DFT results

WPO₅ (#62) was studied in DFT-PBE (remark: doubtful: it includes the strain energy of another functional's geometry), where its E_f equals -2.11 eV atom⁻¹. ordered Al₀.₂₅Ga₀.₇₅As (#9) was studied in PET-OMAD-S (machine-learned potential), where its E_f equals -0.34 eV atom⁻¹. Within DFT-PBEsol, YAlO₃ (#167) is found to have an E_f of -3.41 eV atom⁻¹. In experiments on YAlO3 (perovskite, Pnma), the formation enthalpy is -3.7589 eV/atom (298 K). Zr2Hf3N5 (I4/mmm) was studied in PET-OMat-S (machine-learned potential), where its E_f equals -1.81 eV atom⁻¹. CdSnAs₂ (#39) was studied in DFT-r2SCAN, where its E_f equals -0.18 eV atom⁻¹. As measured, CdSnAs2 (I-42d) has a formation enthalpy of -0.157 eV/atom. Cr3Ge (Pm-3m) was studied in MACE-MPA-0 (machine-learned potential), where its E_f equals 0.14 eV atom⁻¹. ordered InSbSe₁.₅Te₁.₅ (#44) was studied in DFT-r2SCAN, where its E_f equals -0.19 eV atom⁻¹. Within PET-OMAD-S (machine-learned potential), TaWCN (#8) is found to have an E_f of -0.70 eV atom⁻¹. Within DFT-PBE, HfMn2Pd9 (R-3m) is found to have an E_f of -0.43 eV atom⁻¹. CuPt-ordered InP₀.₅As₀.₅ was studied in DFT (LDA), where its E_f equals -0.21 eV atom⁻¹. NaInCu2O4 (Amm2) was studied in PBE+D3, where its E_f equals -0.92 eV atom⁻¹. Within vdW-DF-cx, TiPd₃Si₃Ge (#6) is found to have an E_f of -0.45 eV atom⁻¹. GdZrBi₄ (#58) was studied in PBE+U, where its E_f equals -0.41 eV atom⁻¹. Within DFT-r2SCAN, MgZn2Se3 (Pmm2) is found to have an E_f of -1.04 eV atom⁻¹. Within DFT-r2SCAN, Au₆SnSb (#25) (remark: doubtful: it includes the strain energy of another functional's geometry) is found to have an E_f of 0.04 eV atom⁻¹. Within DFT (LDA), normal spinel Mg₂TiO₄ is found to have an E_f of -3.25 eV atom⁻¹. Experimentally, Mg2TiO4 (Fd-3m) has a formation enthalpy of -2163.3 kJ/mol, or -3.203 eV/atom (298 K).